r2SCAN+rVV10 gives Cl₂ on a (2×2)-O overlayer at fcc hollows on Ir(111), θ_O = 1/4 ML (coverage 0.98 per nm², intact) (remark: at best metastable, as a reacted form is lower in r2SCAN+rVV10) an adsorbate charge state from Bader charge analysis (net charge, electron gain negative) of -0.26 e and a work function change upon adsorption of 0.38 eV.
rev-vdW-DF2 predicts that C2 adsorbed on Ni/Si-terminated NiSi(010) (axes b < a < c) (remark: the surface itself rearranges) has a sum of net atomic Bader charges over the adsorbate of -1.76 e, a ΔΦ (after minus before adsorption) at one adsorbate per 1.16 nm² of -0.04 eV and a highest harmonic wavenumber of the adsorbate of 1605 cm-1.
rev-vdW-DF2 gives Mo(C₂H₅)(ads) on Mo(110) a sum of net atomic Bader charges over the adsorbate of -0.16 e, a ΔΦ (after minus before adsorption) at one adsorbate per 1.12 nm² of -0.73 eV and a highest harmonic wavenumber of the adsorbate of 3014 cm-1.
rev-vdW-DF2 predicts that C2H5 adsorbed on Si-terminated ZrSi2(021) (axes c < a < b) has a sum of net atomic Bader charges over the adsorbate of -0.66 e, a ΔΦ (after minus before adsorption) at one adsorbate per 0.92 nm² of -0.44 eV and a highest harmonic wavenumber of the adsorbate of 3002 cm-1.
r2SCAN+rVV10 predicts that pyrrole adsorbed on bare Co(0001) (coverage 1.19 per nm², intact) has an adsorbate charge state from Bader charge analysis (net charge, electron gain negative) of -0.41 e, a work function change upon adsorption of -1.56 eV and a modulus of the adsorbate's Hirshfeld-projected spin magnetic moment of 0.26 Bohr magnetons.
rev-vdW-DF2 predicts that cyclo[CH2CHCHCHCHCH] adsorbed on Al-terminated RuAl(100) has a sum of net atomic Bader charges over the adsorbate of -2.13 e, a ΔΦ (after minus before adsorption) at one adsorbate per 1.07 nm² of 0.43 eV and a highest harmonic wavenumber of the adsorbate of 3030 cm-1.
r2SCAN+rVV10 gives NO on clean monoclinic HfO₂(1̄11) (coverage 0.76 per nm², intact) an adsorbate charge state from Bader charge analysis (net charge, electron gain negative) of -0.03 e, an adsorbate-induced shift of the vacuum level of -0.17 eV and a modulus of the adsorbate's Hirshfeld-projected spin magnetic moment of 0.92 Bohr magnetons.
rev-vdW-DF2 gives CH₂NCH* on Si-terminated NiSi₂(111) (remark: the surface itself rearranges) a sum of net atomic Bader charges over the adsorbate of -1.71 e, a ΔΦ (after minus before adsorption) at one adsorbate per 1.15 nm² of -0.31 eV and a highest harmonic wavenumber of the adsorbate of 3019 cm-1.
r2SCAN+rVV10 gives C₂H₂ on the bare NiAl(110) surface (coverage 1.08 per nm², intact) (remark: some Bader basins are ill defined) an adsorbate charge state from Bader charge analysis (net charge, electron gain negative) of -1.57 e.
r2SCAN+rVV10 predicts that H₂O adsorbed on α-cristobalite SiO₂(101) with 4.9 Cl per nm² (coverage 0.61 per nm², intact) has an adsorbate charge state from Bader charge analysis (net charge, electron gain negative) of 0.00 e and an adsorbate-induced shift of the vacuum level of -0.24 eV.
rev-vdW-DF2 gives CH3CC adsorbed on Ru(0001) precovered with 3.9 N per nm² (1.02 nm² cell) (remark: the search may have missed a lower arrangement of the layer) a sum of net atomic Bader charges over the adsorbate of -0.49 e, an adsorption-induced work function change of -0.49 eV and a highest harmonic wavenumber of the adsorbate of 3005 cm-1.
r2SCAN+rVV10 predicts that O₃ adsorbed on Cl-terminated Ge(100)-(2×1) with one Cl per dimer atom (coverage 0.78 per nm², intact) (remark: distant slab atoms move, so it may depend on the cell's size; at best metastable, as a reacted form is lower in r2SCAN+rVV10; a bond of the surface opens) has an adsorbate charge state from Bader charge analysis (net charge, electron gain negative) of -1.38 e and an adsorbate-induced shift of the vacuum level of -0.05 eV.
rev-vdW-DF2 predicts that adsorbed CNH on Sc–Si-terminated ScSi(010) (lattice constants ordered c < a < b) has a sum of net atomic Bader charges over the adsorbate of -2.03 e, a ΔΦ (after minus before adsorption) at one adsorbate per 1.16 nm² of 0.07 eV and a highest harmonic wavenumber of the adsorbate of 3335 cm-1.
r2SCAN+rVV10 predicts that GaMe3 adsorbed on bare β-Mo2N(001) (coverage 0.69 per nm², intact) (remark: the surface is metastable, as it has a lower form) has an adsorbate charge state from Bader charge analysis (net charge, electron gain negative) of -0.49 e and a work function change upon adsorption of -0.26 eV.
r2SCAN+rVV10 gives WF₆ on defective single-layer MoS₂ (unsupported), with 1 in 16 S sites of the top S layer vacant (coverage 0.72 per nm², intact) an adsorbate charge state from Bader charge analysis (net charge, electron gain negative) of -0.05 e and an adsorbate-induced shift of the vacuum level of -0.02 eV.
rev-vdW-DF2 gives P2(ads) on Rh(111) (remark: a pose with a barely broken bond is lower; some starts fell apart, so it may be short-lived) a sum of net atomic Bader charges over the adsorbate of 0.23 e, a ΔΦ (after minus before adsorption) at one adsorbate per 1.01 nm² of -0.11 eV and a highest harmonic wavenumber of the adsorbate of 350 cm-1.
rev-vdW-DF2 gives Al(CH2CHCH2)Cl adsorbed on Al/Ir-terminated IrAl(110) a sum of net atomic Bader charges over the adsorbate of 0.49 e, a ΔΦ (after minus before adsorption) at one adsorbate per 1.02 nm² of -0.04 eV and a highest harmonic wavenumber of the adsorbate of 3071 cm-1.
r2SCAN+rVV10 gives CF₂ on the bare GaN(101̄0) surface (coverage 1.01 per nm², intact) (remark: a bond of the surface opens) an adsorbate charge state from Bader charge analysis (net charge, electron gain negative) of -0.06 e and an adsorbate-induced shift of the vacuum level of 0.43 eV.
rev-vdW-DF2 gives CH₃NCH adsorbed on Si-terminated CoSi₂(111) with 13.5 × 10¹⁴ atoms/cm² of predeposited Si (1.12 nm² cell) (remark: the surface itself rearranges) a sum of net atomic Bader charges over the adsorbate of -1.80 e, an adsorption-induced work function change of -0.26 eV and a highest harmonic wavenumber of the adsorbate of 3016 cm-1.
rev-vdW-DF2 gives CCCCC on Al-terminated θ-CuAl₂(001) (remark: the surface itself rearranges) a sum of net atomic Bader charges over the adsorbate of -3.48 e, a ΔΦ (after minus before adsorption) at one adsorbate per 1.46 nm² of 0.17 eV and a highest harmonic wavenumber of the adsorbate of 1823 cm-1.
r2SCAN+rVV10 gives SiCl₄ on clean Si₀.₅Ge₀.₅(100), p(2×2) reconstruction with asymmetric (buckled) dimers (coverage 0.82 per nm², intact) (remark: one random arrangement of the alloy; at best metastable, as a reacted form is lower in r2SCAN+rVV10) an adsorbate charge state from Bader charge analysis (net charge, electron gain negative) of -0.04 e and an adsorbate-induced shift of the vacuum level of -0.21 eV.
r2SCAN+rVV10 predicts that ClF3 adsorbed on hydroxylated α-Al2O3(0001), with 15.3 bridging OH per nm² (coverage 0.73 per nm², intact) has an adsorbate charge state from Bader charge analysis (net charge, electron gain negative) of -0.27 e and an adsorbate-induced shift of the vacuum level of 0.78 eV.
r2SCAN+rVV10 predicts that HCl on 1 ML H-capped 4H-SiC(0001) (one H atop each top Si) (coverage 1.02 per nm², intact) has an adsorbate charge state from Bader charge analysis (net charge, electron gain negative) of -0.02 e and an adsorbate-induced shift of the vacuum level of 0.39 eV.
rev-vdW-DF2 predicts that IrCl(CO) adspecies on the Si-terminated (011) surface of IrSi (cell axes b < a < c) (remark: some starts fell apart, so it may be short-lived) has a sum of net atomic Bader charges over the adsorbate of -0.75 e, a ΔΦ (after minus before adsorption) at one adsorbate per 1.57 nm² of 0.37 eV and a highest harmonic wavenumber of the adsorbate of 1992 cm-1.
rev-vdW-DF2 predicts that the H adatom on Al/Sc-terminated Al₃Sc(111) at an initial Cl coverage of 8.6 nm⁻² (1.16 nm² cell) has a sum of net atomic Bader charges over the adsorbate of -0.79 e, an adsorption-induced work function change of 0.00 eV and a highest harmonic wavenumber of the adsorbate of 1301 cm-1.
r2SCAN+rVV10 gives SiH3(NMe2) adsorbed on fluorinated bixbyite In2O3(111), with 3.4 bridging F per nm² (coverage 0.56 per nm², intact) (remark: at best metastable, as a reacted form is lower in r2SCAN+rVV10; a bond of the surface opens) an adsorbate charge state from Bader charge analysis (net charge, electron gain negative) of 0.17 e and an adsorbate-induced shift of the vacuum level of -0.48 eV.
r2SCAN+rVV10 gives B₂H₆ on β-Si₃N₄(0001) with 6.0 F and 6.0 NH per nm² (coverage 0.67 per nm², intact) an adsorbate charge state from Bader charge analysis (net charge, electron gain negative) of 0.03 e and an adsorbate-induced shift of the vacuum level of -0.07 eV.
r2SCAN+rVV10 predicts that acetylacetone (enol) adsorbed on hydroxylated wurtzite ZnO(0001), with 5.6 bridging OH per nm² (coverage 0.92 per nm², intact) (remark: the slab has an unscreened polarization field; at best metastable, as a reacted form is lower in r2SCAN+rVV10; a bond of the surface opens) has an adsorbate charge state from Bader charge analysis (net charge, electron gain negative) of -0.07 e and an adsorbate-induced shift of the vacuum level of 0.90 eV.
r2SCAN+rVV10 gives Mo(CO)6 adsorbed on diamond(100)-(2×1), with one H on each dimer atom (coverage 0.99 per nm², intact) an adsorbate charge state from Bader charge analysis (net charge, electron gain negative) of -0.03 e and an adsorbate-induced shift of the vacuum level of -0.03 eV.
rev-vdW-DF2 gives Mo((CH3)3CN)2 adsorbed on Si-terminated tetragonal MoSi2(112) a sum of net atomic Bader charges over the adsorbate of -1.58 e, a ΔΦ (after minus before adsorption) at one adsorbate per 1.65 nm² of -0.75 eV and a highest harmonic wavenumber of the adsorbate of 3015 cm-1.
rev-vdW-DF2 predicts that Al(CH₃)₂ClI* on Al-terminated Al₃Ti(110) has a sum of net atomic Bader charges over the adsorbate of -0.85 e, a ΔΦ (after minus before adsorption) at one adsorbate per 1.4 nm² of 0.22 eV and a highest harmonic wavenumber of the adsorbate of 3016 cm-1.
rev-vdW-DF2 predicts that CH₂C(C)CH₂ adsorbed on the N termination of epsilon-TaN(101̄1) has a sum of net atomic Bader charges over the adsorbate of -1.56 e, a ΔΦ (after minus before adsorption) at one adsorbate per 1.12 nm² of 0.07 eV and a highest harmonic wavenumber of the adsorbate of 3126 cm-1.